According to PBEsol, tetragonal Os2PuSi2 [I4/mmm, no. 139] has a net spin moment of 0.99 μ_B/atom.
At the HSE03 level, monoclinic Ni3Pt2Co2 [C2/m, no. 12] ([010] axis strained uniaxially by +0.8%) shows a net spin moment of 1.11 μ_B/atom.
According to r2SCAN+SOC, B2 MnPd [Pm-3m] (-1% biaxial strain in the (111) plane) (remark: not the ground state) has a net spin moment of 2.27 μ_B/atom.
At the PBEsol level, orthorhombic Zn2Co3B2 [Cmmm, no. 65] (spins antiparallel between neighbouring (001) planes) shows a net spin moment of 0.00 μ_B/atom.
At the PBEsol level, tetragonal Am2O2BrCl [P4mm, no. 99] (under biaxial strain of +2% in the (100) plane) shows a net spin moment of 2.00 μ_B/atom.
According to HSE06, ZnNi5 [Cmmm] (-1.5% uniaxial strain along [100]) (remark: doubtful: the cells may be in different spin or electronic states, so their differences needn't come from the stated change) has a net spin moment of 0.56 μ_B/atom.
According to mTASK, K2Li2RhO4 [C2/m] has a net spin moment of 0.11 μ_B/atom.
At the HSE06 level, cubic PuCeBa2O6 [Fm-3m, no. 225] shows a net spin moment of 0.40 μ_B/atom.